Simulation summary

formula  symmetry  theory  result
Ag2HgSiTe4  I-42m  DFT (r2SCAN)  V/N 32 Å³/atom
ordered Ba<sub>0.125</sub>Sr<sub>0.875</sub>Sn<sub>2</sub>  Pm, #6  DFT (PBEsol)  mass density 5.907 g/cm^3; mean distance to the closest neighbouring atom 3.104 Å; a-axis lattice constant 9.185 Å; unit-cell edge length b 6.977 Å; unit cell dimension c 11.63 Å; conventional unit cell angle β 90.90 °